We ran r²SCAN on a neutral zirconium vacancy (V_Zr) in intermetallic Zr4AuGa (P4/mcc, tetragonal) (24 atoms per supercell, pure elements as reference) and found that its formation energy is 2.98 eV.
When a neutral Te vacancy in CrNi3Te4 (P-43m) (32-atom cell, from the pure elements) is calculated with GGA-PBEsol, the formation energy is 3.03 eV.
When a neutral copper interstitial (Cu_i) in ordered MgS0.5Te0.5 (R3m, rhombohedral) (64 atoms per supercell, pure elements as reference) is calculated with HSE06 (remark: doubtful: it includes the strain energy of another functional's geometry), the formation energy is 1.99 eV.
When a neutral Zn-on-Ti antisite in Ti3Ir2Zn3 (P-62m) (24-atom cell, from the pure elements) is calculated with PET-OMAD-S (machine-learned potential), the formation energy is 1.15 eV.